Q: What does HSE12 give for Br7STa3 (Cm, monoclinic) ([010] axis strained by +3%, remaining dimensions unchanged)?
A: The strong-absorption onset (α = 10 μm⁻¹) is 1.999 eV, the reflectivity R(λ = 589 nm) is 25.08 %, the n(589 nm) is 2.756, the optical extinction coefficient at a wavelength of 589 nm is 0.779, the n(193 nm) is 2.329 and the optical extinction coefficient at a wavelength of 193 nm is 0.781.

Q: What does PBEsol give for Ba2SH2 (I4/mmm) (on the lattice of Ra2SH2)?
A: The strong-absorption onset (α = 10 μm⁻¹) is 3.046 eV, the reflectivity R(λ = 589 nm) is 18.74 %, the n(589 nm) is 2.527, the optical extinction coefficient at a wavelength of 589 nm is 0.001, the n(193 nm) is 1.519 and the optical extinction coefficient at a wavelength of 193 nm is 1.477.

Task: estimate the PBEsol result for ordered Sn0.25Ge0.5Si0.25O2 (P-4, tetragonal).
Answer: strong-absorption onset (α = 10 μm⁻¹) 4.001 eV, reflectivity R(λ = 589 nm) 7.749 %, n(589 nm) 1.772, optical extinction coefficient at a wavelength of 589 nm 0.000, n(193 nm) 1.797 and optical extinction coefficient at a wavelength of 193 nm 0.416

Task: estimate the r²SCAN result for As3CsMgZn3 (Pmm2, orthorhombic).
Answer: strong-absorption onset (α = 10 μm⁻¹) 2.324 eV, reflectivity R(λ = 589 nm) 33.82 %, n(589 nm) 3.755, optical extinction coefficient at a wavelength of 589 nm 0.292, n(193 nm) 1.014 and optical extinction coefficient at a wavelength of 193 nm 2.149

Task: estimate the r²SCAN result for PdGeS (Pca21) (+0.75% biaxial strain in the (010) plane).
Answer: strong-absorption onset (α = 10 μm⁻¹) 1.002 eV, reflectivity R(λ = 589 nm) 54.28 %, n(589 nm) 4.927, optical extinction coefficient at a wavelength of 589 nm 2.824, n(193 nm) 1.422 and optical extinction coefficient at a wavelength of 193 nm 1.756

Task: estimate the HSE06 result for ordered Mg0.5Cd0.5GeP1.5As0.5 (P1, triclinic).
Answer: strong-absorption onset (α = 10 μm⁻¹) 2.564 eV, reflectivity R(λ = 589 nm) 32.47 %, n(589 nm) 3.647, optical extinction coefficient at a wavelength of 589 nm 0.085, n(193 nm) 1.774 and optical extinction coefficient at a wavelength of 193 nm 2.553

Q: What does HSE06 give for LaO6Sn2Ta (Fm-3m, cubic)?
A: The strong-absorption onset (α = 10 μm⁻¹) is 3.429 eV, the reflectivity R(λ = 589 nm) is 21.95 %, the n(589 nm) is 2.763, the n(193 nm) is 1.877 and the optical extinction coefficient at a wavelength of 193 nm is 1.707.

Q: What does HSE06 give for Ag3AsK3Sb (R3m, rhombohedral) (under 6 GPa)?
A: The strong-absorption onset (α = 10 μm⁻¹) is 2.158 eV, the reflectivity R(λ = 589 nm) is 32.29 %, the n(589 nm) is 3.583, the optical extinction coefficient at a wavelength of 589 nm is 0.402, the n(193 nm) is 1.295 and the optical extinction coefficient at a wavelength of 193 nm is 1.455.